First-principles data

Formula	Symmetry	Theory	Result
thallium niobium bromide Tl2Nb3Br9	C2/m, #12	r2SCAN+rVV10	n(Tl 6s) per atom summed over filled states 2.0; occupied Tl 6s band center relative to the valence band maximum -4.79 eV; n(Tl 6p) per atom summed over filled states 0.8; n(Nb 4d) per atom summed over filled states 4.0; occupied Nb 4d band center relative to the valence band maximum -2.83 eV; n(Br 4p) per atom summed over filled states 5.3
C12H7F4I2NO	P-1, #2	r2SCAN+rVV10	n(C 2p) per atom summed over filled states 2.6; occupied C 2p band center relative to the valence band maximum -5.22 eV; n(H 1s) per atom summed over filled states 0.7; occupied H 1s band center relative to the valence band maximum -5.59 eV; n(O 2p) per atom summed over filled states 4.6; occupied O 2p band center relative to the valence band maximum -2.44 eV
CaLaPd2In4 intermetallic	Amm2, #38	DFT-r2SCAN	n(La 5d) per atom summed over filled states 2.2; occupied La 5d band centre relative to EF -2.51 eV; n(La 4f) per atom summed over filled states 0.2; occupied La 4f band centre relative to EF -1.82 eV; n(Pd 4d) per atom summed over filled states 9.3; occupied Pd 4d band centre relative to EF -3.35 eV
cesium gadolinium chromium oxide CsGdCr2O8	P-3m1, #164	DFT-r2SCAN	n(Cs 5p) per atom summed over filled states 6.0; occupied Cs 5p band center relative to the valence band maximum -5.46 eV; n(Gd 5d) per atom summed over filled states 1.1; occupied Gd 5d band center relative to the valence band maximum -2.63 eV; n(Gd 4f) per atom summed over filled states 7.1; occupied Gd 4f band center relative to the valence band maximum -1.94 eV